Crystal  Symmetry  System  Functional  Result
Lu₇Te  Cmcm  -  r2SCAN+rVV10, from the Fermi surface  direction-averaged plasma frequency 2.06 eV
Zn₃Ge₂Te₅  P3m1  start: r²SCAN  G₀W₀@r2SCAN  minimum direct G0W0 band gap (r2SCAN starting point) 1.63 eV; r2SCAN-based G0W0 direct–fundamental gap difference 0.02 eV
CaLaO(BO₃)  Pmm2  -  DFT-HSE06  theoretical VBM–CBM gap 2.96 eV
Hg₃AsSe₄Br  P6₃mc  -  r2SCAN+rVV10  CBM effective mass 0.23 m0